Computed values

Calculations on a neutral vanadium monovacancy in TiVAl2 (P4/mmm) (36-atom supercell) with r²SCAN+D3(BJ) yield a density of states within about 0.4 eV of the Fermi energy of 0.686 states/eV per atom.
Calculations on a platinum substitutional on iridium in Mo2Ir3Rh3 (P-6m2) (on 1 of 9 sublattice sites) with AM05 yield a density of states within about 0.4 eV of the Fermi energy of 0.776 states/eV per atom.
With HISS, we obtain for Ag12CuIn3 (P4/mmm) (remark: doubtful) a density of states within about 0.4 eV of the Fermi energy of 0.259 states/eV per atom.
Calculations on an antimony substitutional on arsenic in ScZr2As (Cmcm) (on 1 of 6 sublattice sites) with HSE yield a density of states within about 0.4 eV of the Fermi energy of 0.618 states/eV per atom.